K3Co2TaN4 (space group P-1) was studied in DFT-r2SCAN, where its mean atomic volume equals 19.3 Å^3/atom.
Within DFT-r2SCAN, Cs8Zr4Ti10TaSiAsO35 (space group P1) is found to have a crystal density of 4.27 g/cm³, an E_compound − E_competing phases of 36 meV per atom and a cohesion energy of 6.21 eV atom⁻¹.
Within DFT-r2SCAN, the neutral nitrogen vacancy in Li14UZr6N14 (space group P-3) (N-rich conditions) is found to have an E_f of 4.36 eV.
Within RPBE, a (001)-oriented Ca2Hf2ZrC3O2 surface (space group I4/mmm) (slab: large) is found to have a RPBE adsorption energy of CO of -0.18 eV.
Within DFT-r2SCAN, a (331)-oriented cubic Rb2PtI6 surface (remark: perhaps lowered by a distortion) is found to have a surface energy of 0.09 J/m².
BiTeSe (space group C2/m) (gap: HSE06, wavelength: 589, thickness: 500) was studied in r2SCAN with spin-orbit coupling, by independent particles and with the shift to HSE06's gap, where its spread in the absorption edge across light polarizations with SOC equals 0.20 eV, its optical absorption coefficient at 589 nm including spin-orbit coupling equals 31.06 per μm, its maximum theoretical photovoltaic efficiency of a 500 nm thick absorber layer including spin-orbit coupling equals 15.6 % and its high-frequency dielectric constant in the independent-particle approximation with spin-orbit coupling equals 21.77.
Ba8Bi4Rh3IrO20 (space group P1) was studied in DFT-HSE06, where its theoretical band gap equals 1.05 eV.
Within DFT-r2SCAN, V10Cd3C5 (space group P-3m1) is found to have a crystal density of 6.76 g/cm³, a cohesion energy of 5.32 eV atom⁻¹ and a D(EF) of 0.487 per eV per atom.